First-principles data

compound	symmetry	system	lab value	theory	remark	result
NiTi	P2<sub>1</sub>/m, no. 11	uniaxial [100] strain of -2%	unstrained NiTi (martensite, P21/m): band gap 0 eV (metallic, no gap)	HISS	-	theoretical band gap 0.0 eV
Hg<sub>2</sub>Zn<sub>4</sub>S<sub>3</sub>Se<sub>3</sub>	P3m1, no. 156	uniaxial [0001] strain of -1%	-	GGA-PBEsol	-	theoretical band gap 0.5 eV
BeCuGe<sub>2</sub>As<sub>4</sub>	I-42m, no. 121	-	-	PET-OMat-S (machine-learned potential)	-	B<sub>0</sub> 66 GPa
MgLa<sub>2</sub>SiO<sub>6</sub>	I4/m, no. 87	-	-	r²SCAN+D3(BJ)-ATM	-	theoretical minimum direct band gap 4.146 eV
ordered CuIn<sub>0.5</sub>Al<sub>0.5</sub>S<sub>2</sub>	I-42m, no. 121	uniaxial [001] strain of -4.5%, laterally clamped	-	GGA-PBEsol	-	lowest optical-branch frequency at the BZ center (negative for an imaginary mode) 60.25 cm⁻¹
AlLaZnIn<sub>2</sub>	I4mm, no. 107	-	-	HSE	-	average volume per atom 23 Å³ per atom
BaCrO3	Pm-3m	on the lattice of BaMoO3	-	r²SCAN	without LO-TO splitting	ω<sub>max</sub>(Γ) 414 cm⁻¹
Fr2Li3I2Br3	C2/m	-	-	GGA-PBEsol	-	lowest optical-branch frequency at the BZ center (negative for an imaginary mode) -92.82 cm⁻¹; average ε<sub>∞</sub> 3.266; direction-averaged n(0) 1.807